| Compound | Space group | Case | Method | Remark | Isotropic ¹¹B hyperfine coupling a [MHz] | Axial ¹¹B hyperfine coupling b (A∥ = a + 2b) [MHz] |
|---|---|---|---|---|---|---|
| h-BN | P63/mmc | C on B's site next to N on B's site, at the measured lattice, charge 0, spin 1/2, about C1 symmetry, nucleus: B with 3 N at 1.43 to 1.44 Å, 2.42 Å from the atom with the most spin, the higher in isotropic coupling's size of 2 such | r2SCAN on HSE06 geometries | in a test radical the isotropic part was over 25% off the all-electron value | 18.3 | 2.85 |
| wurtzite AlN | P63mc | B on Al's site next to Li on Al's site, charge 0, spin 1, about C1 symmetry, nucleus: B with 4 N at 1.61 to 1.66 Å, part of the defect, 1.61 Å from the atom with the most spin | r2SCAN on HSE06 geometries | in a test radical the isotropic part was over 25% off the all-electron value | -12.8 | 1.06 |